zincblende GaAs (F-43m, cubic), substitutional beryllium on the gallium site next to a vacancy on the arsenic sublattice, charge -1, spin 1/2, about Cs symmetry, nucleus: As with 4 Ga at 2.45 to 2.49 Å, 2.49 Å from the atom with the most spin
functional: PBEsol on HSE06 geometries
remark: this charge is never the stable one; the isotropic part lacks core polarization; in a test radical the isotropic part was over 25% off the all-electron value
⁷⁵As isotropic hyperfine coupling constant a_iso: 118 MHz
⁷⁵As anisotropic HFCC (A∥ − A_iso)/2: 14.3 MHz